DFT results

Compound	Space group	System	Method	Remark	E_surf [J/m^2]	measured
CaF2(111) surface	Fm-3m	15.7-Å-thick slab	DFT-PBE	-	0.37	surface energy = 0.45 J/m² ((111) face, 298 K)
PtAu2Cu9(0001) surface	P-3m1	12.8-Å-thick slab	DFT-PBE	doubtful: it includes the strain energy of another functional's geometry	1.40	-
In2GaSb3(010) surface	Imm2	13.5-Å-thick slab	DFT (LDA)	doubtful: it includes the strain energy of another functional's geometry	0.55	-
ordered Ta0.5Nb0.5Al3(010) surface	C2/m	9.6-Å-thick slab	DFT (r2SCAN)	-	2.17	-
LiMoC2	R-3m	(11-20) surface, 9.2 Å film	DFT-PBEsol	-	1.29	-
TiNbGe4(110) surface	F222	6.5-Å-thick slab	DFT (r2SCAN)	doubtful: it includes the strain energy of another functional's geometry	1.39	-
fluorite-type BaCl2(110) surface	-	10.3-Å-thick slab	PBEsol+D3(BJ)	-	0.48	-
AuBe(001) surface	P213	4.7-Å-thick slab	DFT-PBEsol	-	1.24	-
ordered Zr0.5Ti0.5Si(010) surface	P21/m	3.7-Å-thick slab	DFT (LDA)	-	2.22	-
CrNbO4	I-4m2	(100) surface, 7.7 Å film	MACE-MPA-0 (machine-learned potential)	-	0.75	-
monoclinic CoGe(100) surface	-	11.4-Å-thick slab	SevenNet-l3i5 (machine-learned potential)	-	1.60	-
Ni2InSb(100) surface	Pmn21	3.8-Å-thick slab	DFT-PBEsol	-	1.11	-